First-principles data

Crystal, System, Method, Remark, "Shortest H-Al distance (adsorbate H, surface Al) [Å]", "Shortest H-Sc distance (adsorbate H, surface Sc) [Å]"
atomic H adsorbed on Al/Sc-terminated Al3Sc(111) precovered with 6.9 H per nm², 2.03 nm² cell, rev-vdW-DF2, the search may have missed a lower arrangement of the layer, 1.92, 2.07